Relaxed structures from a DFT study of interstitial C at the Si core of the basal 90° Shockley partial in SiC (P63mc)

They can include metastable forms and reference structures, such as a clean host or a free molecule. Learned potentials proposed many of the starting structures, and made any amorphous part.

The defect in the dipole's cell (C449Si448, charge +1, net moment 1 μB), relaxed in r2SCAN:
897
Lattice="19.5304 -20.1947 -1.4829 17.7455 20.1947 1.5496 0 0 12.3107" pbc="T T T"
C 7.012 -2.981 -0.082
Si 5.334 -2.254 -0.095
C 19.111 -17.969 0.002
Si 20.908 -17.345 -0.011
C 15.701 -15.418 0.022
C 20.989 -15.45 0.006
Si 17.474 -14.797 0.017
Si 22.782 -14.827 0.005
C 17.506 -12.904 0.027
C 22.819 -12.92 0.025
Si 15.744 -12.271 0.031
Si 21.046 -12.285 0.026
Si 26.392 -12.316 0.043
C 10.431 -10.415 0.033
C 15.74 -10.393 0.04
C 21.056 -10.388 0.038
C 26.402 -10.396 0.046
Si 13.966 -9.776 0.042
Si 19.275 -9.759 0.041
Si 24.622 -9.749 0.041
C 8.649 -7.953 0.008
C 24.62 -7.828 0.047
Si 10.421 -7.357 0.04
Si 26.403 -7.182 0.048
C 31.817 -5.318 0.045
C 26.394 -5.249 0.047
Si 6.936 -4.854 -0.03
Si 28.205 -4.603 0.048
C 33.743 -2.813 0.031
C 28.214 -2.632 0.042
Si 26.317 -2.167 0.018
Si 31.981 -2.151 0.036
C 13.942 -7.899 0.053
C 19.253 -7.862 0.052
C 29.976 -7.825 0.052
Si 15.697 -7.258 0.057
Si 21.025 -7.23 0.051
C 10.412 -5.509 0.061
C 15.644 -5.375 0.074
C 20.972 -5.337 0.058
Si 12.138 -4.818 0.08
Si 17.391 -4.728 0.07
Si 22.739 -4.692 0.054
C 12.083 -2.934 0.123
C 17.274 -2.836 0.083
C 22.628 -2.796 0.057
Si 15.477 -2.219 0.104
Si 20.792 -2.19 0.067
C 15.25 -0.334 0.129
C 20.584 -0.306 0.072
Si 18.768 0.323 0.086
Si 10.319 -2.408 0.153
Si 13.423 0.279 0.184
C 9.896 -0.575 0.449
C 27.098 0.081 0.514
C 8.309 -0.56 1.103
Si 7.89 -2.392 1.443
C 2.931 -0.318 1.435
Si 4.76 0.292 1.379
C 4.94 2.183 1.441
Si 6.78 2.767 1.443
Si 18.257 -17.329 1.545
C 23.661 -15.471 1.54
Si 20.118 -14.81 1.549
Si 7.768 -7.351 1.54
C 7.78 -5.496 1.523
C 4.438 -2.877 1.456
Si 2.715 -2.214 1.467
Si 36.693 0.334 1.545
C 6.823 4.676 1.496
Si 10.433 10.436 1.542
C 15.802 12.31 1.538
C 21.102 12.281 1.538
Si 17.587 12.931 1.535
Si 22.873 12.886 1.538
Si 12.246 12.972 1.536
C 17.646 14.824 1.519
C 22.91 14.762 1.517
Si 14.106 15.483 1.524
Si 19.438 15.451 1.511
C 19.556 17.349 1.485
Si 17.814 17.995 1.496
C 18.336 -15.438 1.554
Si 14.854 -14.76 1.564
C 14.868 -12.883 1.571
C 20.156 -12.911 1.563
C 25.492 -12.945 1.576
Si 13.1 -12.265 1.573
Si 18.389 -12.28 1.568
Si 23.716 -12.295 1.568
C 13.092 -10.402 1.579
C 18.392 -10.392 1.578
C 23.729 -10.388 1.577
Si 11.316 -9.805 1.575
Si 16.616 -9.762 1.582
Si 21.946 -9.753 1.579
Si 27.294 -9.749 1.587
C 11.303 -7.945 1.58
C 16.59 -7.874 1.594
C 21.933 -7.846 1.587
C 27.3 -7.817 1.587
Si 13.055 -7.297 1.594
Si 18.353 -7.242 1.593
Si 23.713 -7.207 1.587
Si 29.086 -7.178 1.592
C 13.019 -5.424 1.615
C 18.296 -5.355 1.605
C 23.677 -5.299 1.589
C 29.102 -5.241 1.591
Si 9.543 -4.918 1.602
Si 14.751 -4.752 1.617
Si 20.053 -4.715 1.599
Si 30.936 -4.665 1.586
Si 25.457 -4.637 1.586
C 14.649 -2.86 1.642
C 19.933 -2.823 1.603
C 31.014 -2.763 1.58
C 25.388 -2.699 1.572
Si 18.121 -2.203 1.619
Si 23.502 -2.153 1.587
Si 34.678 -2.185 1.567
Si 29.24 -2.053 1.593
C 17.915 -0.318 1.625
C 23.285 -0.275 1.587
C 34.892 -0.291 1.561
C 29.694 -0.186 1.58
Si 21.437 0.34 1.597
Si 31.468 0.392 1.574
C 10.51 2.085 1.644
C 15.938 2.202 1.628
C 21.262 2.227 1.597
C 31.608 2.284 1.575
Si 12.303 2.769 1.637
Si 17.699 2.838 1.61
Si 22.999 2.871 1.596
Si 33.381 2.89 1.566
Si 28.21 3.048 1.604
C 12.238 4.673 1.596
C 17.616 4.726 1.59
C 22.932 4.752 1.582
C 28.194 4.883 1.583
Si 8.629 5.287 1.559
Si 14.021 5.332 1.591
Si 19.38 5.365 1.583
Si 24.674 5.42 1.58
Si 29.965 5.465 1.582
C 8.639 7.22 1.552
C 13.994 7.24 1.571
C 19.342 7.257 1.57
C 24.65 7.29 1.574
C 29.961 7.328 1.583
Si 12.206 7.864 1.565
Si 17.56 7.88 1.569
Si 22.874 7.89 1.57
Si 28.185 7.925 1.581
C 12.209 9.779 1.55
C 17.553 9.771 1.555
C 22.86 9.762 1.56
Si 15.779 10.407 1.551
Si 21.092 10.395 1.554
Si 26.399 10.38 1.568
C 9.558 -3.088 1.664
Si 12.865 -2.26 1.67
Si 16.101 0.309 1.654
C 26.478 2.384 1.655
C 12.574 -0.377 1.75
Si 10.703 0.185 1.887
Si 26.863 0.642 2.222
Si 7.492 0.206 2.752
C 5.62 -0.36 2.888
Si 6.936 -4.854 3.048
C 7.012 -2.981 2.996
Si 5.334 -2.254 2.982
Si 2.076 0.321 2.986
C 7.687 2.105 2.971
C 2.245 2.213 3.005
Si 4.06 2.826 2.99
Si 5.934 5.332 3.037
Si 22.072 15.421 3.048
C 16.9 17.362 3.041
C 19.108 -17.969 3.082
Si 20.907 -17.345 3.067
C 20.989 -15.45 3.084
C 15.7 -15.419 3.101
Si 17.473 -14.797 3.097
Si 22.781 -14.827 3.083
C 17.506 -12.905 3.106
C 22.819 -12.921 3.102
Si 15.744 -12.27 3.111
Si 21.046 -12.286 3.104
Si 26.392 -12.316 3.121
C 10.431 -10.415 3.111
C 15.74 -10.393 3.12
C 21.055 -10.39 3.115
C 26.402 -10.396 3.123
Si 13.966 -9.776 3.121
Si 19.275 -9.759 3.119
Si 24.622 -9.749 3.119
C 8.649 -7.953 3.085
C 13.942 -7.899 3.131
C 19.252 -7.862 3.13
C 24.619 -7.829 3.124
C 29.976 -7.826 3.132
Si 10.421 -7.357 3.118
Si 15.697 -7.257 3.135
Si 21.024 -7.231 3.128
Si 26.401 -7.179 3.124
C 10.413 -5.509 3.139
C 20.971 -5.338 3.134
C 31.817 -5.317 3.126
C 26.386 -5.249 3.124
Si 17.391 -4.728 3.147
Si 22.738 -4.694 3.129
Si 28.186 -4.577 3.126
C 22.627 -2.798 3.122
C 33.743 -2.813 3.11
C 28.177 -2.59 3.121
Si 20.791 -2.188 3.136
Si 31.982 -2.149 3.118
C 20.575 -0.304 3.13
C 32.263 -0.261 3.114
Si 34.056 0.352 3.104
Si 28.958 0.607 3.098
C 18.605 2.215 3.147
C 34.218 2.243 3.105
C 23.872 2.26 3.143
C 29.076 2.454 3.135
Si 9.545 2.692 3.136
Si 20.355 2.852 3.135
Si 30.818 2.981 3.121
C 9.53 4.627 3.115
C 14.936 4.711 3.134
C 20.279 4.736 3.122
C 25.552 4.837 3.13
C 30.838 4.843 3.117
Si 11.322 5.297 3.126
Si 16.709 5.354 3.126
Si 22.033 5.38 3.119
Si 27.309 5.476 3.123
C 11.313 7.221 3.106
C 16.673 7.252 3.11
C 22 7.264 3.109
C 27.299 7.33 3.12
Si 9.533 7.865 3.092
Si 14.886 7.873 3.108
Si 20.222 7.883 3.107
Si 25.523 7.912 3.113
C 9.54 9.789 3.081
C 14.885 9.773 3.093
C 20.21 9.766 3.095
C 25.513 9.77 3.107
Si 13.108 10.416 3.088
Si 18.44 10.403 3.091
Si 23.739 10.385 3.097
C 13.129 12.329 3.077
C 18.459 12.299 3.076
C 23.741 12.257 3.081
Si 14.923 12.943 3.075
Si 20.236 12.918 3.073
C 14.979 14.84 3.064
C 20.291 14.806 3.054
Si 16.783 15.464 3.057
C 15.644 -5.375 3.152
Si 12.139 -4.819 3.158
C 12.083 -2.934 3.201
C 17.275 -2.836 3.158
Si 10.319 -2.408 3.231
Si 15.478 -2.219 3.18
Si 26.231 -2.084 3.158
C 15.25 -0.334 3.203
Si 18.763 0.323 3.152
Si 24.031 0.37 3.173
C 13.244 2.171 3.187
Si 15.017 2.819 3.164
Si 25.565 2.987 3.165
C 25.791 -0.255 3.327
Si 13.424 0.279 3.26
C 9.896 -0.575 3.527
C 8.309 -0.56 4.18
C 4.438 -2.877 4.534
Si 7.891 -2.392 4.521
Si 2.715 -2.214 4.545
C 2.932 -0.319 4.513
Si 4.761 0.292 4.457
C 4.941 2.183 4.519
Si 6.78 2.767 4.521
Si 18.252 -17.332 4.625
C 23.661 -15.471 4.617
C 18.334 -15.44 4.632
Si 14.84 -14.773 4.641
Si 20.116 -14.811 4.627
C 14.861 -12.892 4.647
C 20.156 -12.912 4.64
Si 18.388 -12.281 4.646
Si 23.716 -12.296 4.645
Si 7.768 -7.351 4.618
C 7.78 -5.496 4.601
Si 34.672 -2.184 4.647
C 34.878 -0.29 4.648
C 29.646 -0.182 4.63
Si 36.686 0.335 4.628
Si 31.434 0.395 4.646
Si 33.379 2.889 4.648
C 6.823 4.676 4.574
Si 8.629 5.287 4.637
C 8.639 7.22 4.63
C 13.994 7.24 4.649
C 19.342 7.257 4.648
Si 12.207 7.864 4.643
Si 17.56 7.88 4.646
Si 22.869 7.895 4.648
C 12.209 9.779 4.628
C 17.553 9.771 4.633
C 22.858 9.765 4.637
Si 10.433 10.436 4.621
Si 15.779 10.407 4.63
Si 21.09 10.397 4.632
Si 26.399 10.38 4.646
C 15.802 12.31 4.617
C 21.101 12.282 4.615
Si 17.587 12.931 4.613
Si 22.873 12.886 4.616
Si 12.246 12.973 4.615
C 17.646 14.824 4.598
C 22.91 14.762 4.594
Si 14.106 15.484 4.603
Si 19.438 15.451 4.59
C 19.556 17.349 4.564
Si 17.814 17.995 4.576
C 18.008 19.892 4.565
C 25.491 -12.945 4.653
Si 13.096 -12.269 4.651
C 13.091 -10.405 4.657
C 18.391 -10.393 4.656
C 23.728 -10.389 4.655
Si 11.316 -9.806 4.653
Si 16.617 -9.762 4.661
Si 21.944 -9.757 4.656
Si 27.294 -9.749 4.664
C 11.303 -7.945 4.658
C 16.589 -7.874 4.672
C 21.928 -7.853 4.665
C 27.298 -7.818 4.663
Si 13.055 -7.297 4.672
Si 18.352 -7.242 4.671
Si 23.705 -7.216 4.664
Si 29.082 -7.172 4.668
C 13.019 -5.424 4.692
C 18.295 -5.355 4.682
C 23.661 -5.317 4.667
C 29.093 -5.232 4.664
Si 9.543 -4.918 4.679
Si 14.752 -4.751 4.695
Si 20.052 -4.715 4.675
Si 25.438 -4.661 4.668
Si 30.927 -4.658 4.662
C 9.558 -3.088 4.742
C 14.651 -2.859 4.72
C 19.932 -2.821 4.677
C 25.334 -2.771 4.665
C 30.998 -2.755 4.655
Si 12.866 -2.26 4.748
Si 18.12 -2.201 4.694
Si 23.468 -2.162 4.671
Si 29.211 -2.043 4.652
C 17.912 -0.316 4.697
C 23.156 -0.286 4.67
Si 16.099 0.31 4.729
Si 21.378 0.337 4.679
C 10.51 2.085 4.722
C 15.936 2.202 4.705
C 21.239 2.229 4.676
C 31.609 2.283 4.656
C 26.445 2.38 4.683
Si 12.303 2.769 4.715
Si 17.696 2.838 4.686
Si 22.974 2.881 4.674
Si 28.186 3.037 4.665
C 12.238 4.673 4.673
C 17.615 4.726 4.666
C 22.921 4.761 4.662
C 28.185 4.878 4.658
Si 14.021 5.332 4.669
Si 19.378 5.366 4.66
Si 24.661 5.437 4.664
Si 29.959 5.461 4.656
C 24.645 7.302 4.654
C 29.959 7.326 4.66
Si 28.184 7.925 4.661
C 12.576 -0.377 4.828
Si 26.592 0.521 4.877
Si 10.704 0.185 4.964
Si 7.493 0.206 5.829
C 5.621 -0.361 5.965
C 7.687 2.105 6.049
Si 20.906 -17.346 6.145
Si 6.936 -4.854 6.126
C 7.012 -2.981 6.074
Si 5.335 -2.254 6.06
Si 2.076 0.321 6.064
Si 28.758 0.552 6.106
C 2.244 2.213 6.083
Si 4.059 2.826 6.067
Si 5.934 5.332 6.114
C 14.978 14.842 6.144
C 20.291 14.807 6.132
Si 22.072 15.421 6.126
Si 16.782 15.465 6.136
C 16.896 17.364 6.12
C 19.106 -17.97 6.159
C 20.988 -15.451 6.162
C 15.691 -15.424 6.178
Si 17.468 -14.8 6.173
Si 22.781 -14.827 6.161
C 17.503 -12.907 6.183
C 22.818 -12.921 6.18
Si 15.741 -12.274 6.188
Si 21.045 -12.287 6.182
Si 26.392 -12.316 6.199
C 10.431 -10.417 6.189
C 15.739 -10.395 6.197
C 21.054 -10.392 6.193
C 26.402 -10.396 6.2
Si 13.966 -9.777 6.198
Si 19.274 -9.76 6.197
Si 24.621 -9.751 6.196
C 8.649 -7.954 6.163
C 13.943 -7.9 6.209
C 19.25 -7.864 6.208
C 24.616 -7.833 6.202
C 29.974 -7.823 6.208
Si 10.421 -7.357 6.196
Si 15.697 -7.257 6.213
Si 21.02 -7.234 6.206
Si 26.4 -7.186 6.202
C 10.413 -5.509 6.217
C 15.645 -5.374 6.229
C 20.964 -5.342 6.213
C 26.381 -5.265 6.202
C 31.811 -5.313 6.202
Si 12.139 -4.818 6.235
Si 17.391 -4.727 6.225
Si 22.73 -4.701 6.207
Si 28.173 -4.576 6.199
C 17.277 -2.834 6.237
C 22.605 -2.807 6.206
C 33.73 -2.807 6.187
C 28.152 -2.59 6.191
Si 20.776 -2.187 6.218
Si 26.184 -2.097 6.204
Si 31.96 -2.148 6.194
C 20.535 -0.305 6.217
C 25.677 -0.266 6.231
C 32.209 -0.257 6.201
Si 18.744 0.323 6.235
Si 23.94 0.361 6.216
Si 34.027 0.353 6.187
C 18.596 2.216 6.227
C 34.21 2.241 6.186
C 23.854 2.259 6.209
C 29.013 2.396 6.191
Si 9.546 2.692 6.214
Si 15.018 2.819 6.242
Si 20.344 2.854 6.214
Si 30.774 2.946 6.19
Si 25.561 2.975 6.203
C 9.53 4.627 6.193
C 14.937 4.71 6.212
C 20.273 4.738 6.202
C 25.546 4.831 6.2
C 30.817 4.818 6.193
Si 11.322 5.296 6.204
Si 16.71 5.354 6.204
Si 22.026 5.385 6.198
Si 27.305 5.467 6.2
C 11.313 7.221 6.184
C 16.674 7.252 6.188
C 21.997 7.268 6.188
C 27.298 7.325 6.199
Si 9.533 7.864 6.17
Si 14.887 7.873 6.186
Si 20.22 7.884 6.185
Si 25.522 7.914 6.193
C 9.539 9.789 6.159
C 14.884 9.773 6.171
C 20.209 9.767 6.173
C 25.513 9.772 6.185
Si 13.108 10.416 6.166
Si 18.44 10.404 6.169
Si 23.739 10.385 6.175
C 13.129 12.33 6.156
C 18.459 12.299 6.154
C 23.741 12.257 6.159
Si 14.923 12.944 6.154
Si 20.236 12.918 6.151
C 12.084 -2.934 6.278
Si 10.32 -2.408 6.308
Si 15.479 -2.218 6.258
C 15.253 -0.333 6.282
Si 13.425 0.279 6.338
C 13.245 2.171 6.265
C 9.897 -0.575 6.605
C 8.31 -0.56 7.258
Si 4.761 0.292 7.534
C 4.439 -2.877 7.612
Si 7.891 -2.392 7.599
Si 2.716 -2.214 7.622
C 2.933 -0.319 7.59
C 4.941 2.183 7.596
Si 6.781 2.767 7.598
C 19.556 17.349 7.642
C 18.007 19.892 7.643
Si 18.248 -17.332 7.7
C 23.661 -15.471 7.695
C 18.331 -15.441 7.709
Si 14.839 -14.774 7.719
Si 20.115 -14.812 7.704
C 14.86 -12.894 7.725
C 20.155 -12.913 7.718
C 25.492 -12.945 7.731
Si 13.095 -12.271 7.727
Si 18.387 -12.282 7.723
Si 23.716 -12.297 7.723
C 13.09 -10.406 7.734
C 18.391 -10.394 7.734
C 23.727 -10.39 7.733
Si 11.316 -9.806 7.73
Si 16.616 -9.764 7.738
Si 21.943 -9.758 7.734
Si 27.294 -9.75 7.742
C 11.303 -7.946 7.736
C 16.589 -7.875 7.75
C 21.927 -7.854 7.742
C 27.297 -7.82 7.742
Si 7.768 -7.352 7.696
Si 13.055 -7.297 7.749
Si 18.352 -7.243 7.749
Si 23.703 -7.218 7.741
Si 29.08 -7.172 7.744
C 7.781 -5.497 7.679
C 23.658 -5.32 7.745
C 29.088 -5.231 7.739
Si 25.435 -4.667 7.737
Si 30.92 -4.654 7.737
C 25.323 -2.779 7.733
C 30.978 -2.746 7.731
Si 23.455 -2.163 7.743
Si 34.669 -2.184 7.721
Si 29.174 -2.047 7.731
C 23.118 -0.29 7.742
C 34.873 -0.29 7.718
C 29.496 -0.171 7.736
Si 36.683 0.334 7.702
Si 31.359 0.401 7.729
Si 26.472 0.52 7.659
C 31.581 2.28 7.731
C 26.432 2.371 7.732
Si 22.969 2.882 7.742
Si 33.362 2.884 7.723
Si 28.177 3.004 7.733
C 6.823 4.676 7.651
C 17.615 4.726 7.747
C 22.919 4.762 7.738
C 28.181 4.854 7.736
Si 8.629 5.286 7.714
Si 14.022 5.332 7.747
Si 19.378 5.366 7.741
Si 24.661 5.434 7.736
Si 29.952 5.449 7.734
C 8.639 7.22 7.708
C 13.994 7.24 7.727
C 19.342 7.257 7.727
C 24.645 7.299 7.732
C 29.957 7.317 7.738
Si 12.206 7.864 7.721
Si 17.56 7.88 7.725
Si 22.87 7.894 7.727
Si 28.184 7.921 7.737
C 12.209 9.779 7.706
C 17.553 9.771 7.711
C 22.858 9.764 7.716
Si 10.432 10.438 7.698
Si 15.779 10.407 7.707
Si 21.09 10.396 7.709
Si 26.399 10.379 7.725
C 15.802 12.31 7.694
C 21.102 12.282 7.693
Si 17.587 12.931 7.691
Si 22.873 12.886 7.694
Si 12.244 12.976 7.692
C 17.646 14.825 7.676
C 22.91 14.762 7.672
Si 14.1 15.487 7.68
Si 19.438 15.451 7.668
Si 17.813 17.996 7.653
C 13.019 -5.424 7.77
C 18.294 -5.355 7.761
Si 9.543 -4.918 7.757
Si 14.752 -4.751 7.773
Si 20.051 -4.715 7.755
C 9.558 -3.088 7.819
C 14.651 -2.858 7.797
C 19.93 -2.821 7.763
Si 12.867 -2.26 7.825
Si 18.119 -2.2 7.777
C 17.91 -0.315 7.787
Si 16.099 0.31 7.813
Si 21.357 0.336 7.756
C 10.511 2.085 7.8
C 15.935 2.202 7.785
C 21.234 2.23 7.753
Si 12.304 2.769 7.793
Si 17.696 2.838 7.768
C 12.239 4.673 7.751
C 12.577 -0.377 7.906
Si 10.704 0.185 8.042
Si 7.493 0.206 8.907
C 5.621 -0.361 9.043
Si 5.335 -2.254 9.138
C 25.7 -0.262 9.114
Si 2.076 0.321 9.139
C 7.687 2.105 9.126
Si 4.06 2.826 9.145
C 19.108 -17.97 9.233
Si 20.907 -17.345 9.221
C 20.988 -15.451 9.238
Si 22.781 -14.827 9.238
C 8.649 -7.954 9.241
Si 6.936 -4.854 9.203
C 7.012 -2.981 9.151
Si 26.201 -2.091 9.238
Si 23.963 0.365 9.244
C 2.245 2.212 9.159
Si 5.934 5.332 9.192
Si 9.533 7.864 9.247
C 9.539 9.789 9.236
C 14.884 9.773 9.248
Si 13.107 10.416 9.243
Si 18.44 10.403 9.247
C 13.129 12.33 9.231
C 18.46 12.299 9.232
C 23.741 12.256 9.237
Si 14.923 12.945 9.23
Si 20.237 12.917 9.229
C 14.977 14.843 9.219
C 20.291 14.806 9.21
Si 22.072 15.421 9.203
Si 16.781 15.466 9.212
C 16.894 17.364 9.196
C 15.693 -15.424 9.256
Si 17.469 -14.8 9.251
C 17.503 -12.907 9.261
C 22.818 -12.921 9.258
Si 15.741 -12.275 9.265
Si 21.046 -12.287 9.259
Si 26.392 -12.316 9.276
C 10.431 -10.418 9.266
C 15.739 -10.396 9.274
C 21.055 -10.391 9.271
C 26.401 -10.397 9.279
Si 13.966 -9.777 9.275
Si 19.275 -9.76 9.274
Si 24.621 -9.751 9.274
C 13.943 -7.9 9.286
C 19.251 -7.863 9.285
C 24.617 -7.832 9.279
C 29.975 -7.825 9.283
Si 10.421 -7.357 9.273
Si 15.697 -7.257 9.29
Si 21.022 -7.233 9.283
Si 26.4 -7.186 9.28
C 10.413 -5.509 9.294
C 15.644 -5.374 9.307
C 20.967 -5.34 9.292
C 26.382 -5.259 9.279
C 31.813 -5.315 9.274
Si 12.139 -4.818 9.313
Si 17.391 -4.727 9.304
Si 22.734 -4.698 9.286
Si 28.177 -4.581 9.278
C 17.276 -2.835 9.317
C 22.616 -2.803 9.294
C 33.73 -2.808 9.262
C 28.157 -2.596 9.276
Si 15.478 -2.218 9.337
Si 20.782 -2.187 9.302
Si 31.962 -2.15 9.264
C 20.556 -0.304 9.313
C 32.204 -0.259 9.259
Si 18.754 0.323 9.324
Si 34.025 0.352 9.252
C 13.245 2.171 9.343
C 18.603 2.215 9.309
C 34.204 2.24 9.259
C 23.858 2.258 9.273
C 29.015 2.397 9.281
Si 9.546 2.692 9.292
Si 15.017 2.819 9.322
Si 20.352 2.852 9.296
Si 30.773 2.948 9.272
Si 25.56 2.977 9.267
C 9.53 4.627 9.271
C 14.936 4.711 9.29
C 20.278 4.737 9.283
C 25.549 4.828 9.271
C 30.816 4.817 9.273
Si 11.322 5.296 9.282
Si 16.71 5.354 9.283
Si 22.032 5.38 9.279
Si 27.307 5.461 9.274
C 11.313 7.221 9.261
C 16.673 7.252 9.266
C 22 7.264 9.268
C 27.3 7.32 9.275
Si 14.886 7.873 9.263
Si 20.222 7.883 9.264
Si 25.524 7.908 9.272
C 20.21 9.765 9.251
C 25.514 9.767 9.264
Si 23.74 10.383 9.253
C 12.083 -2.934 9.356
Si 10.319 -2.408 9.386
C 15.252 -0.333 9.363
Si 13.424 0.279 9.417
Si 28.794 0.554 9.362
C 9.896 -0.575 9.682
C 8.309 -0.56 10.336
Si 26.623 0.548 10.416
Si 4.761 0.292 10.611
C 4.438 -2.877 10.689
Si 7.891 -2.392 10.676
Si 2.715 -2.214 10.699
C 2.932 -0.319 10.667
C 4.941 2.183 10.674
Si 6.781 2.767 10.676
C 6.823 4.676 10.729
C 22.91 14.762 10.75
Si 19.438 15.451 10.745
C 19.556 17.349 10.718
Si 17.813 17.995 10.729
C 18.008 19.891 10.715
Si 18.256 -17.33 10.777
C 23.661 -15.471 10.772
C 18.336 -15.439 10.786
Si 14.841 -14.776 10.797
Si 20.118 -14.811 10.781
C 14.86 -12.894 10.803
C 20.156 -12.912 10.796
C 25.492 -12.945 10.809
Si 13.097 -12.267 10.805
Si 18.389 -12.281 10.8
Si 23.716 -12.296 10.801
C 13.091 -10.404 10.811
C 18.392 -10.392 10.811
C 23.728 -10.388 10.811
Si 11.316 -9.805 10.807
Si 16.617 -9.762 10.814
Si 21.945 -9.755 10.811
Si 27.294 -9.75 10.82
C 11.303 -7.945 10.813
C 16.59 -7.874 10.827
C 21.931 -7.849 10.82
C 27.299 -7.819 10.82
Si 7.768 -7.351 10.773
Si 13.055 -7.297 10.826
Si 18.353 -7.242 10.827
Si 23.709 -7.212 10.819
Si 29.084 -7.179 10.82
C 7.78 -5.497 10.756
C 13.019 -5.424 10.848
C 18.295 -5.355 10.839
C 23.669 -5.306 10.824
C 29.099 -5.242 10.813
Si 9.543 -4.918 10.835
Si 20.052 -4.715 10.834
Si 25.45 -4.658 10.817
Si 30.933 -4.665 10.814
C 19.932 -2.822 10.843
C 31.005 -2.763 10.808
C 25.361 -2.735 10.809
Si 23.48 -2.158 10.826
Si 34.672 -2.185 10.796
Si 29.223 -2.066 10.808
C 23.228 -0.281 10.83
C 34.879 -0.291 10.785
C 29.633 -0.201 10.849
Si 21.412 0.338 10.842
Si 36.687 0.334 10.774
Si 31.428 0.388 10.819
C 21.257 2.227 10.835
C 31.59 2.276 10.811
C 26.441 2.368 10.783
Si 17.699 2.838 10.846
Si 22.995 2.873 10.822
Si 33.368 2.885 10.802
Si 28.175 3.02 10.811
C 12.238 4.673 10.829
C 17.616 4.726 10.825
C 22.93 4.752 10.82
C 28.185 4.864 10.818
Si 8.629 5.287 10.792
Si 14.021 5.332 10.825
Si 19.38 5.365 10.819
Si 24.675 5.415 10.822
Si 29.955 5.453 10.812
C 8.639 7.22 10.785
C 13.994 7.24 10.805
C 19.342 7.257 10.805
C 24.651 7.286 10.813
C 29.958 7.319 10.816
Si 12.206 7.864 10.798
Si 17.56 7.88 10.802
Si 22.874 7.889 10.806
Si 28.184 7.921 10.814
C 12.209 9.779 10.783
C 17.553 9.771 10.788
C 22.861 9.76 10.794
Si 10.433 10.436 10.774
Si 15.779 10.407 10.784
Si 21.092 10.394 10.787
Si 26.4 10.378 10.802
C 15.802 12.31 10.771
C 21.102 12.281 10.771
Si 17.587 12.931 10.768
Si 22.874 12.885 10.771
Si 12.245 12.974 10.767
C 17.646 14.824 10.753
Si 14.101 15.486 10.755
Si 14.751 -4.752 10.851
C 9.558 -3.088 10.897
C 14.65 -2.859 10.875
Si 12.865 -2.26 10.903
Si 18.121 -2.202 10.856
C 17.914 -0.317 10.867
Si 16.1 0.309 10.892
C 10.51 2.085 10.877
C 15.938 2.202 10.863
Si 12.303 2.769 10.871
C 12.575 -0.377 10.984
Si 10.703 0.185 11.12
C 25.992 -0.174 12.021
Si 7.492 0.206 11.985
C 5.62 -0.36 12.121
Si 2.076 0.321 12.216
C 7.687 2.105 12.204
C 2.245 2.213 12.236
Si 4.06 2.826 12.222
C 32.265 -0.263 12.342
Si 24.092 0.373 12.34
Si 34.057 0.35 12.333
C 34.217 2.241 12.335
C 9.53 4.627 12.348
Si 5.934 5.332 12.27
C 11.313 7.221 12.339
C 16.673 7.252 12.343
C 22 7.262 12.345
Si 9.533 7.864 12.325
Si 14.886 7.873 12.341
Si 20.222 7.882 12.341
Si 25.525 7.911 12.348
C 9.54 9.789 12.314
C 14.884 9.773 12.326
C 20.211 9.765 12.328
C 25.514 9.769 12.34
Si 13.107 10.416 12.32
Si 18.441 10.403 12.324
Si 23.74 10.384 12.331
C 13.128 12.33 12.308
C 18.46 12.298 12.309
C 23.741 12.256 12.314
Si 14.923 12.944 12.307
Si 20.237 12.917 12.306
C 14.977 14.842 12.295
C 20.291 14.806 12.287
Si 22.072 15.421 12.28
Si 16.782 15.465 12.289
C 16.896 17.363 12.272
Si 28.903 0.514 12.39
C 13.244 2.171 12.42
C 18.609 2.215 12.384
C 23.897 2.249 12.366
C 28.998 2.377 12.362
Si 9.545 2.692 12.37
Si 15.017 2.819 12.398
Si 20.36 2.851 12.372
Si 25.61 2.919 12.369
Si 30.777 2.942 12.352
C 14.936 4.711 12.368
C 20.28 4.735 12.358
C 25.57 4.792 12.361
C 30.814 4.813 12.351
Si 11.322 5.297 12.359
Si 16.709 5.354 12.36
Si 22.035 5.377 12.355
Si 27.312 5.466 12.355
C 27.299 7.324 12.353
C 18.008 19.892 13.792
